compound & symmetry & functional & result \\
\hline
TlInPo$_2$ & I4/mcm & r2SCAN+rVV10 & average volume of thallium atoms by Bader partitioning 30.5 Å³; average volume of indium atoms by Bader partitioning 24.1 Å³; average volume of polonium atoms by Bader partitioning 41.7 Å³ \\
yttrium magnesium rhodium boride (Y$_2$MgRh$_5$B$_2$) & P4/mbm & r2SCAN & average volume of yttrium atoms by Bader partitioning 13.2 Å³; average volume of magnesium atoms by Bader partitioning 5.5 Å³; average volume of rhodium atoms by Bader partitioning 19.5 Å³; average volume of boron atoms by Bader partitioning 7.9 Å³ \\
HgZnP$_2$O$_7$ & C2 & r2SCAN & average volume of mercury atoms by Bader partitioning 17.8 Å³; average volume of zinc atoms by Bader partitioning 9.0 Å³; average volume of phosphorus atoms by Bader partitioning 2.8 Å³; average volume of oxygen atoms by Bader partitioning 13.7 Å³ \\
barium lutetium oxide (Ba$_3$Lu$_2$O$_6$) & I4/mmm & r2SCAN & average volume of barium atoms by Bader partitioning 24.6 Å³; average volume of lutetium atoms by Bader partitioning 13.2 Å³; average volume of oxygen atoms by Bader partitioning 16.3 Å³ \\
C$_{12}$H$_{36}$I$_4$O$_6$S$_6$Zn & R-3 & r2SCAN+rVV10 & average volume of zinc atoms by Bader partitioning 8.8 Å³; average volume of hydrogen atoms by Bader partitioning 6.2 Å³; average volume of carbon atoms by Bader partitioning 11.1 Å³; average volume of oxygen atoms by Bader partitioning 15.4 Å³; average volume of sulfur atoms by Bader partitioning 15.6 Å³; average volume of iodine atoms by Bader partitioning 48.0 Å³ \\
AgTi$_2$(AsO$_4$)$_3$ & R-3c & r2SCAN & average volume of silver atoms by Bader partitioning 21.9 Å³; average volume of titanium atoms by Bader partitioning 6.8 Å³; average volume of arsenic atoms by Bader partitioning 7.8 Å³; average volume of oxygen atoms by Bader partitioning 16.0 Å³ \\
CsHg3Br7 & C2/m & r2SCAN+rVV10 & average volume of cesium atoms by Bader partitioning 38.2 Å³; average volume of mercury atoms by Bader partitioning 24.0 Å³; average volume of bromine atoms by Bader partitioning 35.2 Å³ \\
intermetallic La$_2$ZrZn & P4mm & r2SCAN & average volume of lanthanum atoms by Bader partitioning 30.3 Å³; average volume of zirconium atoms by Bader partitioning 23.8 Å³; average volume of zinc atoms by Bader partitioning 24.3 Å³ \\
intermetallic TaRu$_3$ & Pm-3m & r2SCAN & average volume of tantalum atoms by Bader partitioning 12.2 Å³; average volume of ruthenium atoms by Bader partitioning 15.3 Å³ \\
intermetallic Ag$_2$In & C2/c & r2SCAN & average volume of silver atoms by Bader partitioning 18.8 Å³; average volume of indium atoms by Bader partitioning 19.2 Å³ \\
C$_{12}$H$_{10}$CdN$_2$O$_8$ & P2/c & r2SCAN+rVV10 & average volume of nitrogen atoms by Bader partitioning 8.9 Å³; average volume of hydrogen atoms by Bader partitioning 3.9 Å³; average volume of cadmium atoms by Bader partitioning 16.5 Å³; average volume of carbon atoms by Bader partitioning 8.6 Å³; average volume of oxygen atoms by Bader partitioning 17.0 Å³ \\
intermetallic Zr$_3$Cu$_2$Al$_7$ & R-3m & r2SCAN & average volume of zirconium atoms by Bader partitioning 17.1 Å³; average volume of copper atoms by Bader partitioning 22.3 Å³; average volume of aluminum atoms by Bader partitioning 14.4 Å³ \\
barium copper silicide (BaCu$_2$Si$_2$) & I4/mmm & r2SCAN & average volume of barium atoms by Bader partitioning 23.2 Å³; average volume of copper atoms by Bader partitioning 15.4 Å³; average volume of silicon atoms by Bader partitioning 20.1 Å³ \\
Ta4Mn5Al & P4/mmm & r2SCAN & average volume of tantalum atoms by Bader partitioning 15.1 Å³; average volume of manganese atoms by Bader partitioning 14.3 Å³; average volume of aluminum atoms by Bader partitioning 13.1 Å³ \\
intermetallic MgNiPt$_2$ & Cmmm & r2SCAN & average volume of magnesium atoms by Bader partitioning 4.8 Å³; average volume of nickel atoms by Bader partitioning 11.0 Å³; average volume of platinum atoms by Bader partitioning 20.3 Å³ \\
zinc aluminum selenide & Pm & r2SCAN+rVV10 & average volume of zinc atoms by Bader partitioning 14.4 Å³; average volume of aluminum atoms by Bader partitioning 6.4 Å³; average volume of selenium atoms by Bader partitioning 35.0 Å³ \\
intermetallic Sc$_6$Pt$_2$In & Immm & r2SCAN & average volume of scandium atoms by Bader partitioning 15.1 Å³; average volume of platinum atoms by Bader partitioning 32.6 Å³; average volume of indium atoms by Bader partitioning 40.6 Å³ \\
Tl$_4$SeI$_2$ & Pbam & r2SCAN+rVV10 & average volume of thallium atoms by Bader partitioning 33.1 Å³; average volume of selenium atoms by Bader partitioning 35.0 Å³; average volume of iodine atoms by Bader partitioning 46.9 Å³ \\
hafnium gallium boride (Hf$_6$Ga$_2$B) & P-62m & r2SCAN & average volume of hafnium atoms by Bader partitioning 17.5 Å³; average volume of gallium atoms by Bader partitioning 22.8 Å³; average volume of boron atoms by Bader partitioning 16.2 Å³ \\
niobium tetrabromide & C2/m & r2SCAN+rVV10 & average volume of niobium atoms by Bader partitioning 13.2 Å³; average volume of bromine atoms by Bader partitioning 32.6 Å³ \\
RbK2CdBr5 & I4/mcm & r2SCAN+rVV10 & average volume of rubidium atoms by Bader partitioning 29.7 Å³; average volume of potassium atoms by Bader partitioning 21.3 Å³; average volume of cadmium atoms by Bader partitioning 20.3 Å³; average volume of bromine atoms by Bader partitioning 40.9 Å³ \\
intermetallic CaMgAu$_2$Al$_2$ & P-3m1 & r2SCAN & average volume of calcium atoms by Bader partitioning 14.7 Å³; average volume of magnesium atoms by Bader partitioning 5.9 Å³; average volume of gold atoms by Bader partitioning 37.9 Å³; average volume of aluminum atoms by Bader partitioning 12.5 Å³ \\
radium lutetium silver sulfide (Ra$_2$LuAg$_5$S$_6$) & C2/m & r2SCAN & average volume of silver atoms by Bader partitioning 19.9 Å³; average volume of radium atoms by Bader partitioning 29.5 Å³; average volume of lutetium atoms by Bader partitioning 14.4 Å³; average volume of sulfur atoms by Bader partitioning 26.5 Å³ \\
CsRe(H$_3$PO$_4$)(HPO$_4$)$_2$ & P-1 & r2SCAN & average volume of cesium atoms by Bader partitioning 38.2 Å³; average volume of rhenium atoms by Bader partitioning 12.4 Å³; average volume of hydrogen atoms by Bader partitioning 1.4 Å³; average volume of phosphorus atoms by Bader partitioning 2.9 Å³; average volume of oxygen atoms by Bader partitioning 17.3 Å³ \\